* stishovite (silica): SevenNet-0+D3(BJ) (machine-learned potential) energy relative to the P1 structure 29.42 meV/atom